First-principles data

According to DFT (PBE), a (100)-oriented IrAgCo surface (No. 44) (d_slab = 4.0 Å) (remark: doubtful: it includes the strain energy of another functional's geometry) has a surface formation energy of 2.29 J m⁻².

According to DFT (PBEsol), a (001)-oriented AuTeI surface (No. 14) (d_slab = 14.3 Å) has a valence band maximum below the vacuum level of 5.75 eV.

At the DFT (PBE) level, a (001)-oriented rock salt titanium nitride surface (No. 225) (d_slab = 8.4 Å) shows a density of states N(E) averaged over approximately E_F ± 0.2 eV of 0.520 states/eV per atom.

In experiments on undoped La2O3 (P-3m1), the band gap is 5.4 eV. According to DFT (r2SCAN), P substituting for O (4-fold site) in hexagonal lanthanum oxide (11.1% P substitution) has a computed maximum gap around the Fermi energy of 2.520 eV and a computed energy gap between occupied and unoccupied states of 0.000 eV.